Calculations on Co2AlSi2 (P-3m1, #164) with PBEsol+DMFT yield a long-time d-shell moment in the paramagnet (maximum over sites) of 0.044 μ_B and a largest instantaneous d-shell magnetic moment of 1.285 μ_B.
With BEEF-vdW, we obtain for ordered YTe0.25S0.75 (Cmmm, #65) a calculated energy band gap of 0.0 eV.
Calculations on MgS (P42/mnm) with HSE12 yield a calculated direct band gap of 4.844 eV.
Calculations on neutral Ti_Ni in TiPdNiAl (F-43m, #216) (calculated in a cell of 32 atoms) with PBEsol yield an electronic density of states near the Fermi level (within about 0.4 eV) of 0.812 states/eV per atom, a spin polarization ratio near the Fermi energy of -0.03 %, a net spin magnetisation per cell of 0.842 μ_B and a largest local spin magnetic moment μ_spin of 0.446 μ_B.
Calculations on a sheet of InCrS3 (Cmc21) (1 layer) with r2SCAN+rVV10 yield a total magnetic moment per atom of 0.6 μB/atom.
Calculations on neutral Hf_Ba in BaHfAs2 (R-3m, #166) (calculated in a cell of 28 atoms) with r2SCAN+SOC yield an electronic density of states near the Fermi level (within about 0.4 eV) of 0.254 states/eV per atom.
With r2SCAN+rVV10+SOC, we obtain for an isolated sheet of ZrPtSe4 (C2/m, #12) (1-layer slab) a conduction band minimum below the vacuum level of 4.7 eV.
Calculations on Br_Cl in a sheet of CdClI (substitution level 1/12) with HSE06 yield a substitutional energy of 0.3 eV.
Calculations on the (11-20) surface of CaZrO3 (R3c) (5.6 Å film) with r2SCAN yield an average nearest-neighbor distance of 2.061 Å, a slab thickness between the outermost nuclei of 4.640 Å and a minimum nearest-neighbour distance of 1.945 Å.
With LDA, we obtain for Mo3Cr (Pm-3n, #223) an electronic density of states near the Fermi level (within about 0.4 eV) of 0.771 states/eV per atom.
Calculations on TiTaC2 (P4mm) with HSE06 yield an electronic density of states near the Fermi level (within about 0.4 eV) of 0.224 states/eV per atom.
With revTPSS, we obtain for Ag2Pd4Al (P1, #1) (remark: doubtful: it includes the strain energy of another functional's geometry) an alloy formation enthalpy from the R-3 parent compounds Ag6Al and Pd6Al of -43.67 meV atom⁻¹.
With PBEsol, we obtain for ordered PbSe0.8Te0.2 (1 0 0) (I4/mmm, #139) (8.7 Å slab) a surface energy of 0.3 J/m^2.
Calculations on Ir_Cu in chalcopyrite CuBSe2 (I-42d, #122) (substitution level 1/8) with r2SCAN-L yield a calculated widest DOS gap near the Fermi level E_F of 0.713 eV and a calculated E_LUMO − E_HOMO of 0.195 eV.
Calculations on Hf6SnC (11-20) (R-3, #148) (12.7 Å slab) with r2SCAN yield an E_vac − E_F of 3.7 eV.
Calculations on corundum-type V2O3 (R-3c) with PBEsol yield a total magnetic moment per atom of 0.4 μB/atom.
Calculations on Mg2CrAl3S8 (R-3m) with TM yield a largest local spin magnetic moment μ_spin of 2.890 μ_B.
Calculations on Co4PtAl5 (P4/mmm, #123) with HSE06 yield an electronic density of states near the Fermi level (within about 0.4 eV) of 0.164 states/eV per atom.
With DD-r2SCANH, we obtain for neutral V_Ba (site 1 of 2) in Ba3Y2MoO9 (P-3m1, #164) (calculated in a cell of 30 atoms) a calculated widest DOS gap near the Fermi level E_F of 1.719 eV, a calculated E_LUMO − E_HOMO of 0.000 eV, a net spin magnetisation per cell of 2 μ_B and a largest local spin magnetic moment μ_spin of 0.397 μ_B.
Calculations on Al_Ge in ordered Hf0.5Ti4.5Ge3 (P312, #149) (substitution level 1/12) with HSE06 yield an electronic density of states near the Fermi level (within about 0.4 eV) of 0.436 states/eV per atom.
Calculations on neutral Pb_Sn (site 1 of 2) in PbSnO3 (C2/c, #15) (40-atom supercell, elemental reference states) with r2SCAN+rVV10 yield an E_form of 2.9 eV.
Calculations on Pt2Ag (10-10) (P-3m1, #164) (11.9 Å slab) with HSE06 yield a calculated energy band gap of 0.0 eV.
Calculations on neutral V_Ga (next to 2 As and 2 Sb) in ordered In0.5Ga0.5As0.25Sb0.75 (Amm2, #38) (32-atom supercell, elemental reference states) with PET-OMat-S (machine-learned potential) yield an E_form of 2.0 eV.
With r2SCAN, we obtain for the (101) surface of Ca2MgCu4 (I4/mcm) (15.0 Å film) an electronic density of states near the Fermi level (within about 0.2 eV) of 0.438 states/eV per atom.